## the reaction HCOO* → HCO* + O* on Ru(10-11)
rev-vdW-DF2 results
remark: this method missed its lab check
Ea from the adsorbed reactant: 0.76 eV

## OH-covered Cu2O(100) (5.6 bridging OH per nm²), a model for native Cu oxide, reaction O-H* + Ru(PhEt)(Et-chd) → O-Ru(Et-chd)(PhEt·H)* (Ru(PhEt)(Et-chd) = (1-ethyl-1,4-cyclohexadiene)(ethylbenzene)ruthenium), 1.43 nm² supercell
rev-vdW-DF2//r2SCAN+rVV10 results
remark: not checked against measurements
ΔE_rxn (separated reactants → adsorbed products): 0.08 eV

## low-density a-InGaZnO4 (ρ = 5.24 g/cm³), Ga atom (with a share of the trapped electrons; neighbours O at 1.88, 1.90 and 1.96 Å; nearest metal Zn at 2.51 Å; 1.62 Å from the defect) at an O vacancy (charge 0; the missing O was bonded to 2 In, 1 Ga and 1 Zn; nearest metals Ga at 1.6 Å, Zn at 1.7 Å, In at 2.5 Å, In at 3.2 Å and Ga at 3.8 Å)
HSE06 on r2SCAN geometries results
remark: such values missed their lab check; a learned potential made the glass
⁷¹Ga NMR quadrupolar coupling parameter C_Q: -21.9 MHz
EFG tensor asymmetry: 0.58

## added Sn atom in a-W2N, relaxation started from the biggest holes in the network, averaged over sites
r2SCAN meta-GGA results
remark: this method missed its lab check; a learned potential made the glass; a lower path may be missing; the glass settled further at some sites; single hops understate the barrier to diffusion
lowest single-hop migration barrier: 3.02 eV
solution energy at the easiest hop's saddle against bulk Sn: 3.94 eV

## Ge solute diffusion along the fcc-Au Σ7 (321)/[-111] symmetric tilt GB
r2SCAN meta-GGA results
remark: this method missed its lab check
[-111] diffusion activation energy, migration plus any defect formation: 0.70 eV
[1-45] diffusion activation energy, migration plus any defect formation: 0.70 eV

## gas-phase unimolecular decomposition of the ZrFCl cation to ZrF + Cl⁺
ωB97M-V//ωB97X-D3(BJ) results
remark: not checked against measurements; a ground state's spin is unsure
energy of dissociation at 0 K: 10.95 eV

## H-covered Cu(100) at a coverage of 15.8 H atoms/nm², starting from the clean surface, reaction H(g) → H(surface), 1.01 nm² surface cell
rev-vdW-DF2//r2SCAN+rVV10 results
remark: r2SCAN+rVV10 missed its lab check; a rebuilt layer, which a real surface needn't reach
average reaction energy from zero to this coverage: -2.48 eV

## monoclinic ZrO2, V_Zr defect, M_tot = 1 μ_B at q = -3, M_tot = 0 μ_B at q = -4
HSE06 hybrid DFT results
remark: one charge is never the lowest (negative U); such values missed their lab check
emission bandwidth at 0 K for electron capture by a center of charge -3: 0.65 eV

## hydroxylated monoclinic HfO2(-111), with 2.3 terminal OH and 2.3 bridging OH per nm², reaction O-HfI3* + H2O → O-HfI2(OH)* + HI (co-reactant's ligand exchange; following O-H* + HfI4 → O-HfI3* + HI; the grafted Hf is bonded to two O and one OH of the surface), 1.31 nm² cell
rev-vdW-DF2//r2SCAN+rVV10 results
remark: not checked against measurements
binding energy before reaction (negative if bound): -1.56 eV
reaction energy with both reactants and products at infinite separation: 0.13 eV
best-site reaction energy including product desorption, from separated reactants to separated products (best of the sites found): 0.02 eV
ΔE_rxn from the separated reactants to the adsorbed products, prior to desorption: -0.33 eV
energy needed to release the adsorbed product into the gas phase: 0.46 eV

## bixbyite In2O3 (Ia-3), O_i-Hf_In pair, charge +1, C1 symmetry, local vibrational mode: the 2nd highest of 2, an asymmetric Hf-O-In stretch
RPBE at r2SCAN's lattice results
remark: its lab check passed, but had no case like this; may lie within the host's longitudinal optical band
harmonic vibrational frequency: 653 cm⁻¹

## the gas-phase dissociation Si(OMe)3(OAc) → Si(OMe)2(OAc) + OCH3
PBE0-D3(BJ)//ωB97X-D3(BJ) results
remark: not checked against measurements
bond dissociation energy at 0 K: 4.71 eV

## the reaction Ti(N(CH3)2)2(NH3)Cl* → Ti(N(CH3)2)2(HCl)(NH2)* on N/Ti-terminated TiN(100)
r2SCAN+rVV10//rev-vdW-DF2 results
remark: the same calculation in rev-vdW-DF2 missed its lab check
Ea from the adsorbed reactant: 1.82 eV